## Y3Cu4 (Immm, #71)
r²SCAN results
calculated electronic band gap: 0.00 eV

## AuRuO2 (Imm2)
r²SCAN results
calculated electronic band gap: 0.00 eV

## AlPO4 (Cm, #8)
DD-RSH-CAM results
calculated electronic band gap: 8.31 eV
experimental value: AlPO4 (phase not stated): optical gap = 8.1 eV

## LaGeO2(PO4) (P2_1/c, #14)
r²SCAN+rVV10 results
calculated electronic band gap: 2.99 eV

## Li2GeIrO6 (R3, #146)
HSE06 results
calculated electronic band gap: 1.39 eV

## Cu2Se3 (P-3m1)
r²SCAN+rVV10 results
calculated electronic band gap: 0.00 eV

## GeSbAsSe5 (P2_1/c, #14)
r²SCAN+rVV10 results
calculated electronic band gap: 0.72 eV

## TiGeMoS4 (P3)
r²SCAN+rVV10 results
calculated electronic band gap: 0.00 eV

## K2NiC25N(PF6)F4 (P1)
HSE06 results
calculated electronic band gap: 0.31 eV

## Al3NbO6 (R-3, #148)
r²SCAN results
calculated electronic band gap: 0.59 eV

## MoCoP2 (P6_3/mmc, #194)
r²SCAN results
calculated electronic band gap: 0.00 eV

## CoGaAl (R3m, #160)
r²SCAN results
calculated electronic band gap: 0.00 eV

## SbSiSe4 (R-3m, #166)
r²SCAN+rVV10 results
calculated electronic band gap: 0.00 eV

## Ba2Ca2Sb2O (I4/mmm, #139)
HSE06 results
calculated electronic band gap: 0.99 eV

## Ag2RhSiSe5 (P-1, #2)
HSE06+D3 results
calculated electronic band gap: 0.92 eV

## CsCd4Fe5S12 (P1, #1)
HSE06 results
calculated electronic band gap: 2.11 eV

## pyrochlore Y2Ru2O7
r²SCAN results
calculated electronic band gap: 0.13 eV

## Cs10Rb2TiPb5Sn3S4 (P-1, #2)
r²SCAN+rVV10 results
calculated electronic band gap: 1.08 eV

## SbPO4 (P4/nmm)
HSE06 results
calculated electronic band gap: 4.83 eV

## Al4Si3C6 (P6_3mc, #186), without spin polarization
r²SCAN results
calculated electronic band gap: 0.97 eV

## Ag26W7O34 (P2, #3)
DD-r²SCANH with r²SCAN's spin-orbit coupling results
calculated electronic band gap: 1.72 eV

## NaZnBi6 (R-3m, #166)
r²SCAN results
calculated electronic band gap: 0.00 eV

## Ca3IrO5 (Pmma, #51)
r²SCAN+rVV10 results
calculated electronic band gap: 0.30 eV

## Y2CoNi9 (Immm, #71)
r²SCAN results
calculated electronic band gap: 0.00 eV